DFT results

We ran r2SCAN+rVV10 on a surface O atom (bonded to H and Si, and to Al of the adsorbate; donating an H bond to O; 0.2 Å below the adsorbate-free surface's top heavy atom) beside the adsorbed product of the step O-AlMe2* + O3 → O-AlMe(CH2-OOOH)* (earlier: AlMe3 monomer binds at O-H and loses Me as CH4) on (101) surface of α-cristobalite SiO$_2$ with a single-silanol density of 4.9 nm⁻² (at a coverage of 0.61/nm²) (remark: the product may have lower forms) and found that its bond distance R(O–H) is 0.99 Å, its bond distance R(O–Si) is 1.69 Å, its interatomic distance of the O-Al bond (substrate to adsorbate) is 1.94 Å and its H-to-acceptor separation in the H bond donated to oxygen is 1.95 Å.